Computed values

* Ba2AuIn4Ge3 [P-4m2]: DFT (LDA) (remark: doubtful: it includes the strain energy of another functional's geometry) formation energy from the elements -0.41 eV/atom
* Ni2CuTe2S4 [Cm]: r²SCAN+rVV10 (remark: doubtful: it includes the strain energy of another functional's geometry) formation energy from the elements -0.23 eV/atom
* SrPtZn [P-6m2]: DFT-PBEsol formation energy from the elements -0.64 eV/atom
* VTaGe [P-62m]: DFT-PBEsol formation energy from the elements -0.38 eV/atom
* BaAu4Bi [F-43m]: MACE-MPA-0 (machine-learned potential) formation energy from the elements -0.39 eV/atom
* Cs2CaI3Cl [Immm]: DFT-r2SCAN formation energy from the elements -2.12 eV/atom
* PdAu4Al [Amm2]: vdW-DF-cx (remark: doubtful: it includes the strain energy of another functional's geometry) formation energy from the elements -0.27 eV/atom
* MoWPt4 [Pmmn]: DFT-r2SCAN formation energy from the elements -0.37 eV/atom
* Ti3MoC3 [Cmcm]: PET-OMAD-S (machine-learned potential) formation energy from the elements -0.77 eV/atom
* La4N2O [R-3m]: DFT-r2SCAN formation energy from the elements -1.78 eV/atom
* TiTaMoIr [F-43m]: DFT-r2SCAN formation energy from the elements -0.65 eV/atom
* Sr3Au2Sn2Pb2 [Cm]: rVV10 (remark: doubtful: it includes the strain energy of another functional's geometry) formation energy from the elements -0.56 eV/atom